Computed values

Crystal & Symmetry & System & Method & Result \\
\hline
Sc$_{15}$Cs$_4$S$_{18}$ & R$\bar{3}$, rhombohedral & treated as non-magnetic & r²SCAN+rVV10 & density 3.33 g/cm³; cohesive energy 5.30 eV/atom; states at Fermi level 0.502 per eV per atom \\
Bi$_2$SnGa$_2$(116) & I4/mmm, tetragonal & - & r2SCAN meta-GGA & adsorption energy of whole CO2 in r2SCAN -0.10 eV \\
SnO & Pca2$_1$, orthorhombic & - & r2SCAN meta-GGA & net magnetic moment 0.00 μB per atom \\
Sn$_6$Ga$_2$Hg$_3$I$_{14}$Br$_2$Cl$_8$ & P$\bar{1}$, triclinic & - & HSE06+D3 & calculated band gap 2.62 eV \\
GaPd$_{12}$Te$_{20}$Cl$_3$(0001) & P$\bar{3}$m1, trigonal & - & r²SCAN+rVV10 & surface energy 0.06 J/m² \\
Ga$_3$TlAs$_4$ & I$\bar{4}$2m, tetragonal & - & r2SCAN meta-GGA & formation energy -0.31 eV per atom \\
Sn$_4$Pd$_8$Hf$_7$Sb$_4$ & I$\bar{4}$m2, tetragonal & - & r²SCAN+rVV10 & bulk modulus 127 GPa \\
edgarbaileyite (Hg$_6$Si$_2$O$_7$) & - & (11$\bar{1}$) face & r2SCAN meta-GGA & surface energy 0.37 J/m² \\
AgAuScInO4 & R3m & (10-17) surface & r²SCAN+rVV10 & surface energy 1.15 J/m² \\
Sb$_2$Te & P$\bar{3}$m1, trigonal & - & r²SCAN+D4 & density 6.47 g/cm³; energy above competing phases 23 meV/atom; states at Fermi level 0.20 per eV per atom \\
Al$_4$CoBa & Pmma, orthorhombic & - & r2SCAN meta-GGA & shear modulus 43 GPa; Young's modulus 103 GPa \\
Al$_{18}$AsN$_{17}$ & Fmm2, orthorhombic & - & HSE06 hybrid DFT & calculated band gap 2.18 eV \\